Ge-doped InAlP2 (P-4m2, 6.25% of In sites substituted, 6.8×10²⁰ cm⁻³), ordered alloy, neutral dopants in a periodic supercell, undoped r2SCAN lattice parameters, without SOC
functional: DFT-r2SCAN
remark: not checked against measurements
M_tot per dopant: 0.93 μ_B
local magnetic moment of Ge: 0.15 μ_B
magnetic moment on the atoms neighboring Ge: 0.26 μ_B

hexagonal lanthanum oxide (P-3m1), substitutional Sb impurity at the La site (Sb(La)), charge -1, spin 1/2, about Cs symmetry, nucleus: La with 7 O at 2.33 to 2.79 Å, 3.93 Å from the atom with the most spin
functional: DD-PBE0 on HSE06 geometries
remark: this charge is never the stable one; the isotropic part lacks core polarization
¹³⁹La Fermi contact hyperfine coupling: 7.46 MHz
¹³⁹La dipolar hyperfine term A_dip (A∥ = A_iso + 2A_dip): 1.77 MHz

gas-phase ligand-exchange reaction HfH(CH3O)3 + BH3 → HfH2(CH3O)2 + BH2OCH3
functional: collision-limit rate theory on CCSD(T)//ωB97X-D3(BJ)
remark: not checked against measurements; no saddle was found, and the real rate may be far lower; the pair may be trapped as a complex
common logarithm of an upper bound on the second-order rate coefficient in cm³ molecule⁻¹ s⁻¹ at 100 °C in the infinite-pressure limit: -13.0
common logarithm of an upper bound on the second-order rate coefficient in cm³ molecule⁻¹ s⁻¹ at 200 °C in the infinite-pressure limit: -11.8
common logarithm of an upper bound on the second-order rate coefficient in cm³ molecule⁻¹ s⁻¹ at 300 °C in the infinite-pressure limit: -11.0
common logarithm of an upper bound on the second-order rate coefficient in cm³ molecule⁻¹ s⁻¹ at 400 °C in the infinite-pressure limit: -10.4

dissociation of adsorbed HCOOH into adsorbed HCOO and H on CH2CHCH2-precovered Ir(111) (2.9 CH2CHCH2 per nm²), supercell area of 1.03 nm²
functional: optB88-vdW//rev-vdW-DF2
remark: the same calculation in rev-vdW-DF2 missed its lab check on clean surfaces' barriers
E_a from the adsorbed reactant: 0.13 eV
reverse activation barrier from the separately adsorbed products: 0.82 eV
transition-state destabilization relative to the clean surface, both energies referenced to the gas (positive = less stable): -0.17 eV

adsorbed CH2 on TMS-capped α-cristobalite SiO2(101), 2.4 O-TMS/nm² and 2.4 OH/nm², non-dissociative adsorption, θ = 0.61 nm⁻²
functional: RPBE-D3//r2SCAN+rVV10
remark: not checked against measurements; distant slab atoms move, so it may depend on the cell's size; one of several forms of this termination; at best metastable, as a reacted form is lower in r2SCAN+rVV10
adsorption energy (negative if bound): -0.21 eV

(010) surface of α-MoO3 with 0.8 HCl per nm² adsorbed on the clean surface, 1.29 nm² supercell
functional: r2SCAN+rVV10
remark: the slab may be too thin
mean net atomic charge (Bader) of added H with 1 Cl neighbors: 0.32 e
d_H-Cl (avg.), added H bound to 1 Cl: 1.283 Å

Y-Mo co-doped m-ZrO2 (P21/c), 6.25 cat% Y and 3.12 cat% Mo, cell and ions relaxed to zero stress, single Zr29Y2MoO64 SQS cell
functional: r2SCAN+rVV10
theoretical density: 5.812 g/cc
effective IR-active phonon frequency: 341 1/cm

(110)-oriented molybdenum with 14.3 × 10¹⁴ nitrogen atoms/cm² added to its bare surface, recoil ejection of N from the surface, single trajectory, topmost N bonded to 2 Mo atoms of the slab and given 8.372 eV of kinetic energy along the outward normal, 0.84 nm² supercell, T = 0 K
functional: r2SCAN molecular dynamics
local magnetic moment in the atomic spheres of the N at 68.85 fs: 1.89 μ_B

interstitial Si near the interface of HfO2/SiO2 on Si(001), 2.6 Å into the amorphous SiO2 from interface 1, the upper (001) face of Si against SiO2, bonded to 2 O at charge +2, bonded to 1 O + 2 Si at charge -2, Fermi level at the VBM of Si, against Si
functional: HISS
remark: one site in one model; its depth differs with its charge; not checked against measurements
formation energy (q = +2): 3.07 eV

gas-phase abstraction Pt(MeCp)(CH3)3 + O → Pt(cyclo[C(CH2)CHCHCHCH])(CH3)3 + OH
functional: ωB97M-V//ωB97X-D3(BJ)
remark: this method missed its lab check on activation energies
activation enthalpy ΔH‡ at 298 K for the triplet pathway from isolated reactants: 11.0 kJ mol⁻¹

amorphous ternary oxide containing gallium and zinc in a mole ratio of 2 to 1, Ga atom (bonded to 5 O; 3.61 Å from the defect) at interstitial H (charge -1; as H on metal; nearest metals Ga at 1.7 Å, Ga at 1.8 Å, Zn at 2.7 Å, Zn at 3.0 Å and Ga at 3.1 Å)
functional: DFT-r2SCAN
remark: such values missed their lab check; a learned potential made the glass; usually not the lowest form at this charge
⁷¹Ga quadrupole coupling constant (C_Q): 25.3 MHz
asymmetry parameter η of the electric field gradient tensor: 0.71

amorphous 2:1:3 indium-gallium-zinc oxide, O atom (bonded to 1 In, 1 Ga and 1 Zn; 3.04 Å from the defect) at an O vacancy (charge +2; the missing O was bonded to 2 Ga and 2 Zn; nearest metals Ga at 2.1 Å, Zn at 2.2 Å, Zn at 2.4 Å, Ga at 2.4 Å and Zn at 3.2 Å)
functional: HSE06 on r2SCAN geometries
remark: such values missed their lab check; a learned potential made the glass
¹⁷O quadrupolar coupling constant C_Q: 5.59 MHz

reaction Hf(NH3)CpCl* → HfCpCl* + NH3* on Hf/N-terminated HfN(100)
functional: RPBE//rev-vdW-DF2
E_a from the adsorbed reactant: 0.27 eV

o-HfO2 (Pca2_1) anion-doped with S on 3.12% of the anion sublattice, mechanically free Hf32O62S2 cell, single-domain switching, spacer layers turning polar and polar layers nonpolar
functional: HSE06 on r2SCAN+rVV10 geometries
calculated band-gap energy (at the transition state): 4.38 eV

Sb-doped Si3Ge (P-4m2, 1.56% of Ge sites substituted, 1.9×10²⁰ cm⁻³), ordered alloy, neutral dopants in a periodic supercell, undoped r2SCAN lattice parameters, without SOC
functional: DFT-r2SCAN
remark: the same calculation in HSE06 missed its lab check; the sampled k-points may miss some valleys
electron optical mass in the jellium-doped pure host at equal carrier density: 0.451 mₑ
unscreened plasma frequency of the undoped host with the same number of electrons in a jellium background: 0.759 eV

reactant complex of the gas-phase addition Mo((CH3)3CN)2(N(CH3)2)2 + CH3OH → Mo((CH3)3CNH)((CH3)3CN)(N(CH3)2)2(CH3O), spin-zero state
functional: ωB97M-V//ωB97X-D3(BJ)
remark: not checked against measurements
enthalpy relative to the separated reactants at 298 K: -28.8 kJ mol⁻¹